Simulation summary

compound, space group, system, theory, result
AgBiF4, I41/amd, +2.4% biaxial strain in the (001) plane, HSE, theoretical lowest direct bandgap 5.151 eV; strain-induced change in total energy 6.157 meV per atom; average of the two in-plane principal stresses (tension taken as positive) 2.597 GPa
tetragonal O5 Sc2 Se1 Sr3, P4/mmm, with the lattice vectors of Sr3Sc2O5Te, HSE, theoretical lowest direct bandgap 3.908 eV
hexagonal Fr1 La1 S2, P63/mmc, with the lattice vectors of FrLuS2, HSEsol, theoretical lowest direct bandgap 2.898 eV
monoclinic Al3 As1 In1 P3, Pm, -, r²SCAN, theoretical lowest direct bandgap 2.036 eV